{"compound": "transition state of the gas-phase reaction HfCpCl3 + Si(NH2)(OSiH3)3 → Hf(NHSi(OSiH3)3)CpCl2 + HCl", "system": "singlet path; second reactant: a molecular model of an amino group on oxide; surface modeled: silicon oxynitride", "method": "ωB97X-D3(BJ)", "remark": "another of the model's groups binds in the highest saddle, which may lie too low", "Hf-Cl distance (breaking bond) [Å]": 3.49, "Hf-Cl Mayer bond order (breaking bond)": 0.21, "H-N distance (breaking bond) [Å]": 1.72, "H-N Mayer bond order (breaking bond)": 0.09, "Hf-N distance (forming bond) [Å]": 2.14, "Hf-N Mayer bond order (forming bond)": 0.79}